| compound | space group | system | method | remark | result |
|---|---|---|---|---|---|
| Hf3ZrBi2As2 | P3m1 | P substituting for As (next to 6 Hf), 1 in 8 | DFT (r2SCAN) | - | electronic DOS in a window of about ±0.4 eV centered on the Fermi energy 0.294 states/eV per atom |
| Ba₂CoNiGa₄ | P1̄ | - | hybrid DFT (HSE06) | - | electronic DOS in a window of about ±0.4 eV centered on the Fermi energy 0.508 states/eV per atom |
| SrAuAl₄Ge₂ | R3̄m | neutral missing Sr atom (v_Sr), 32-atom cell | BLYP | - | electronic DOS in a window of about ±0.4 eV centered on the Fermi energy 0.281 states/eV per atom |
| (100)-oriented Mg₂Ru₂Sn surface | P4/mbm | 13.2 Å film | DFT (r2SCAN) | - | E_surf 1.56 J/m² |
| ordered LaIn₀.₇₅Ga₀.₂₅O₃ | P1̄ | - | DFT (PBEsol) | - | atomic volume 13.4 A^3/atom |
| CaCu₉Cd₂ | - | (100) surface slab, about 8 Å thick, with Hg for the outermost Cd | DFT (LDA) | - | electronic DOS in a window of about ±0.2 eV centered on the Fermi energy 0.358 states/eV per atom |
| (101̄0)-oriented Nb₂RuCo₃ surface | P6₃/mmc | 12.4 Å film | HSE12 | doubtful | E_vac − EF 3.95 eV |
| Zn₂AlNO₂ | Cmc2₁ | Cu incorporated on the Zn sublattice (Cu_Zn), 1 in 12 | DFT (r2SCAN) | - | substitution energy E_sub 2.35 eV |
| Pt₄Cu₅ | I4/mmm | - | MEAM (force field) | - | bulk modulus B 180 GPa |
| Sr₂PdIn₂Sn₄ | I4/mmm | neutral Pd self-interstitial (Pdᵢ), 36-atom cell, from the pure elements | DFT (LDA) | doubtful: it includes the strain energy of another functional's geometry | E_f -0.35 eV |
| (100)-oriented ordered ZnS₀.₈Te₀.₂ surface | I4̄ | 4.3 Å film | r²SCAN+D3(BJ) | - | EA 3.80 eV |
| (100)-oriented GaAlBAs₃ surface | Imm2 | 5.6 Å film | DFT (LDA) | - | E_vac − EF 5.23 eV |
| (010)-oriented CoPTe surface | P2₁/c | 5.8 Å film | DFT (r2SCAN) | - | E_surf 1.02 J/m² |
| TlOCl | Pmmn | sheet, 3 layers | DFT (LDA) | - | VBM depth below vacuum 7.61 eV |
| Zr₄ZnGa | P4/mcc | neutral Zn on the Zr site (Zn_Zr), 24-atom cell, from the pure elements | r²SCAN+D3(BJ)-ATM | doubtful: it includes the strain energy of another functional's geometry | E_f 0.94 eV |
| (101)-oriented LaTiSb₂ surface | P4/nmm | 11.9 Å film | DFT (PBEsol) | - | E_surf 1.08 J/m² |
| Y₃Ag₂Al₇ | C2/m | Pb incorporated on the Al sublattice (Pb_Al) (6-fold site), 1 in 21 | hybrid DFT (HSE06) | - | electronic DOS in a window of about ±0.4 eV centered on the Fermi energy 0.269 states/eV per atom |
| (110)-oriented TaRhAl₂ surface | P4/mmm | 16.5 Å film | DFT (r2SCAN) | - | E_surf 2.18 J/m² |
| Ba₂ZrMnO₆ | Fm3̄m | - | hybrid DFT (HSE06) | not the ground state | G_VRH 113.4 GPa; Young's modulus (Voigt–Reuss–Hill average) 279.7 GPa; stiffness matrix element C11 322.5 GPa; stiffness matrix element C12 100.9 GPa; stiffness matrix element C44 115.2 GPa; largest single-site spin moment (m_max) 2.766 Bohr magnetons |
| LaCu₂Sb₂ | Cmme | Bi incorporated on the Sb sublattice (Bi_Sb) (4-fold site), 1 in 12 | DFT (r2SCAN) | - | substitution energy E_sub 0.46 eV |
| SrSnF₆ | Immm | - | HSE03 | - | calculated band gap Eg 7.73 eV |
| BaAsP₂ | P1̄ | - | DFT (r2SCAN) | - | shear sound speed (polycrystalline) 2.357 km s⁻¹; Debye temperature (elastic) 263.2 K |
| α-TeVO₄ | - | Ta incorporated on the vanadium sublattice (Ta_V), 1 in 8 | DFT (PBEsol) | doubtful | calculated width of the largest electronic gap close to EF 1.363 eV |
| Fe₂Ga₂S₅ | P6₃/mmc | isolated sheet, 2 layers | DFT (r2SCAN) | not the ground state | total magnetic moment per atom 0.89 μB/atom |
| Ca₄YIn₅ | P4/mmm | - | hybrid DFT (HSE06) | doubtful: it includes the strain energy of another functional's geometry | formation energy per atom -0.51 eV per atom |
| (001)-oriented Co₂Ge surface | P4/nmm | 5.8 Å film | DFT (PBEsol) | - | electronic DOS in a window of about ±0.2 eV centered on the Fermi energy 0.986 states/eV per atom; DOS spin polarization near EF -59.99 %; largest single-site spin moment (m_max) 1.179 Bohr magnetons |
| CeRuSn | C2/m | (010) surface, 9.5 Å film | GAM | - | electronic DOS in a window of about ±0.2 eV centered on the Fermi energy 2.794 states/eV per atom |
| Hf₅Fe₂Au | I4/mcm | neutral missing Hf atom (v_Hf) (14-fold site), 32-atom cell, from the pure elements | rev-vdW-DF2 | doubtful: it includes the strain energy of another functional's geometry | E_f 2.26 eV |
| (100)-oriented BaPtIn₃ surface | I4mm | 4.8 Å film | PET-OMat-S (machine-learned potential) | - | E_surf 0.56 J/m² |
| Sr₂Ni₂As₂N | C2/m | - | r²SCAN+rVV10 | - | atomic volume 18.6 A^3/atom |
| PtPdAg₁₄ | Amm2 | neutral missing Ag atom (v_Ag) (site 5 of 7), 32-atom cell, from the pure elements | N12 | doubtful: it includes the strain energy of another functional's geometry | E_f 1.40 eV |
| Sr₆AgIn | C2/m | neutral missing Ag atom (v_Ag), 32-atom cell, from the pure elements | DFT (PBEsol) | - | E_f 0.65 eV |